Computed values

Task: estimate the rev-vdW-DF2 result for the dissociation of Al(N(CH3)2)2Cl* into Al(N(CH3)2)2* and Cl* on Al-terminated γ-TiAl(110).
Answer: Al-Cl distance in the transition state (breaking bond) 3.20 Å, magnitude of the transition state's imaginary frequency (rigid slab) 66 cm-1, net Bader charge on the adsorbate in the transition state -1.55 e and zero-point correction to the forward barrier -0.03 eV